When substitutional Ag on the Ru site (Ag<sub>Ru</sub>) in Cu<sub>2</sub>CoRu [P4/mmm] (1 in 9) is calculated with HSE06, the near-Fermi-level density of states (DOS, window half-width ≈ 0.4 eV) is 0.439 states/eV per atom, the degree of spin polarisation around E<sub>F</sub> is -18.41 % and the maximum site-projected spin moment is 2.262 μ_B.
When Sn<sub>2</sub>In<sub>4</sub>Au<sub>3</sub> [I-4m2] is calculated with HSE06 (remark: doubtful), the near-Fermi-level density of states (DOS, window half-width ≈ 0.4 eV) is 0.322 states/eV per atom.
When YCo5 [P6/mmm] is calculated with PBEsol, the near-Fermi-level density of states (DOS, window half-width ≈ 0.4 eV) is 1.457 states/eV per atom, the degree of spin polarisation around E<sub>F</sub> is -66.75 % and the maximum site-projected spin moment is 1.458 μ_B. As measured, it has an ordered moment of 1.77 μB (CaCu5 type, for Co, 2c site, neutron diffraction).
When FeMn [P-6m2] is calculated with WC, the near-Fermi-level density of states (DOS, window half-width ≈ 0.4 eV) is 1.179 states/eV per atom.